BCT-zinc(II) oxide; GW (G0W0 from PBE); calculated E_gap: 1.89 eV [expt.: ZnO (wurtzite, P63mc): band gap = 3.37 eV (bulk)]